Simulation summary

Within transition-state theory on rev-vdW-DF2//r²SCAN+rVV10, the ligand transfer F* + Hacac → acac* + HF, which hands acac to a top In atom (originally bonded to 6 F) on (01$\bar{1}$2) surface of InF$_{3}$ (1.17 nm² cell) (remark: r2SCAN+rVV10 missed its lab check on barriers; the barrier may be largely the molecule's release from another site; the products lie above the transition state) is found to have a log10 of the rate constant of crossing the barrier in s⁻¹ (from the adsorbed state, 150 °C) of 6.1, a log10 of the rate constant of crossing the barrier in s⁻¹ (from the adsorbed state, 250 °C) of 7.5 and a log10 of the rate constant of crossing the barrier in s⁻¹ (from the adsorbed state, 350 °C) of 8.5.

Within ωB97M-V//ωB97X-D3(BJ), the gas-phase dissociative electron attachment e⁻ + Nb(NtBu)F → NbF⁻ + NtBu (remark: not checked against measurements; a ground state's spin is unsure) is found to have a thermochemical threshold energy at 0 K of 4.29 eV.

Within r²SCAN ΔSCF, Ge on Si's site next to P on Si's site in α-quartz SiO2 (P3221) (charge +1, atom: O with 1 P at 1.53 Å and 1 Ge at 1.80 Å, 1.5 Å from the defect) (remark: such values missed their lab check) is found to have a core-level O 1s binding-energy shift (relative to the perfect crystal) of 2.15 eV, an initial-state part of the O 1s shift (relative to the perfect crystal) of 2.45 eV and a final-state (screening) part of the O 1s shift (relative to the perfect crystal) of -0.30 eV.

An O atom (bonded to 4 In; 3.78 Å from the defect) at interstitial H (charge -1; as a hydroxyl; nearest metals Zn at 2.5 Å, In at 2.6 Å, In at 2.8 Å, In at 2.9 Å and In at 2.9 Å) in a-In-Zn-O (cation ratio In:Zn = 5:1) was studied in r2SCAN (remark: such values missed their lab check; a learned potential made the glass; it may ionize in a larger cell; metals trap two of the electrons, and in HSE06 such forms are almost never as stable as charge +1; includes a lasting rearrangement of the glass), where its quadrupole coupling C_Q of ¹⁷O equals 2.90 MHz and its field-gradient asymmetry η equals 0.06.